Calculated properties

With HSE06 on r2SCAN geometries, we obtain for a Ga atom (bonded to 4 O; 3.44 Å from the defect) at interstitial H (charge -1; as H on metal; nearest metals Ga at 1.6 Å, Zn at 3.0 Å, In at 3.0 Å, Zn at 3.1 Å and Ga at 3.2 Å) in amorphous InGaZnO4 generated with a cooling rate of 270 K/ps (remark: such values missed their lab check; a learned potential made the glass; usually not the lowest form at this charge; includes a lasting rearrangement of the glass) a quadrupole coupling C_Q of ⁷¹Ga of 18.4 MHz.